* Fe6GaMg (space group P4/mmm): SevenNet-0 (machine-learned potential) cell volume per atom 13 Å³/atom
* rhombohedral S (space group R-3): DSH calculated band-gap energy 4.3 eV; vs experiment: S (native sulfur, Fddd): band gap = 2.6 eV (approximate)
* RbLiH2Br2Cl2 (space group C2), -2.4% uniaxial strain along [010]: LDA conduction-band effective mass 0.38 m_0
* rock-salt AsSn: PBEsol (remark: doubtful) cell volume per atom 23 Å³/atom
* tetragonal AlCr<sub>7</sub> (space group I4/mmm): SevenNet-0 (machine-learned potential) cell volume per atom 12 Å³/atom
* cubic AgCr<sub>4</sub>MnSe<sub>8</sub> (space group F-43m): r2SCAN net magnetic moment μ 1.1 μB per atom
* orthorhombic AlFeGe (space group Pnma): AM05 density of electronic states g(E) within roughly 0.4 eV on either side of the Fermi level 0.323 states/eV per atom, degree of spin polarisation around E<sub>F</sub> 18.24 %, largest local spin magnetic moment μ<sub>spin</sub> 1.120 μB
* HfNbPtS6 (space group P3m1), -1% uniaxial strain along [11-20]: HSE06+D3(BJ) calculated band-gap energy 0.0 eV
* BaAg2C2O6 (space group P-3): HSE06+BSE ground-state direct-exciton binding energy 1.215 eV, E<sub>opt</sub> (first bright exciton) 3.507 eV, n at 589 nm including e–h interaction 1.827
* A15 RhV<sub>3</sub>: r2SCAN (remark: doubtful) density of electronic states g(E) within roughly 0.2 eV on either side of the Fermi level 0.698 states/eV per atom
* hexagonal Al<sub>6</sub>Ga<sub>2</sub>Mn (space group P-62c): PBEsol polycrystalline P-wave velocity 6.492 km/s, speed of sound (shear waves, polycrystal) 3.854 km/s, θ<sub>D</sub> from elastic constants 511.6 K
* monoclinic Ba<sub>5</sub>S<sub>6</sub>Sn (space group C2/m), +1.5% equibiaxial strain in (100): AK13 calculated minimum vertical band gap 3.531 eV
* monoclinic MnS<sub>4</sub>TiV (space group Cm): LDA (remark: doubtful: it includes the strain energy of another functional's geometry) heat of formation -1.3 eV atom⁻¹
* monoclinic FePS (space group P2<sub>1</sub>/c): HSE06 calculated band-gap energy 1.3 eV; vs experiment: band gap = 0.25 eV (arsenopyrite type, ceramic, thermal gap, from data above 500 K, resistivity versus temperature)
* tetragonal Se<sub>4</sub>TeZn<sub>5</sub> (space group I4/mmm): PBEsol (remark: without LO-TO splitting) highest Γ-point phonon frequency 179 cm-1
* tetragonal Fe<sub>2</sub>Ni<sub>2</sub>Pt<sub>5</sub>Si (space group P4/mmm): PBEsol cell volume per atom 13 Å³/atom
* tetragonal BiCsZn (space group P4/nmm): r2SCAN density of electronic states g(E) within roughly 0.2 eV on either side of the Fermi level 0.133 states/eV per atom
* orthorhombic CS<sub>2</sub>Sc<sub>4</sub>Se (space group Imma), ordered, space group Imma, 62% unlike pairs: BLYP density of electronic states g(E) within roughly 0.4 eV on either side of the Fermi level 0.362 states/eV per atom
* tetragonal AlLa<sub>2</sub>Ni<sub>4</sub>Si<sub>3</sub> (space group P-4m2): MACE-MPA-0 (machine-learned potential) modulus of rigidity (Hill average) 49.14 GPa, VRH Young's modulus 126.6 GPa, elastic modulus C<sub>11</sub> 176.9 GPa, elastic modulus C<sub>12</sub> 45.65 GPa, elastic modulus C<sub>13</sub> 75.99 GPa, elastic modulus C<sub>33</sub> 148.5 GPa
* rhombohedral NbTaTe<sub>4</sub> (space group R3m): HISS+SOC density of electronic states g(E) within roughly 0.2 eV on either side of the Fermi level 0.508 states/eV per atom
* monoclinic CoRuSi<sub>2</sub>Zr<sub>2</sub> (space group C2/m): HISS incompressibility 205 GPa
* ScBN2 (space group C2/m), +2% uniaxial strain along [100]: rev-vdW-DF2 density of electronic states g(E) within roughly 0.2 eV on either side of the Fermi level 0.136 states/eV per atom
* hexagonal As<sub>2</sub>CuEu<sub>2</sub>Ni (space group P-6m2): PBEsol D<sub>calc</sub> 8.165 g cm⁻³, nearest-neighbor distance averaged over all atoms 2.596 Å, length of lattice vector a 4.086 Å, c-axis length 8.103 Å, mean bond length between the Eu site and its 12 nearest neighbours 3.110 Å
* monoclinic In<sub>2</sub>MnS<sub>2</sub>Se<sub>2</sub> (space group C2), parallel spin configuration: PBEsol length of lattice vector a 7.909 Å, lattice parameter b 11.26 Å, c-axis length 5.596 Å, D<sub>calc</sub> 4.714 g cm⁻³, nearest-neighbor distance averaged over all atoms 2.442 Å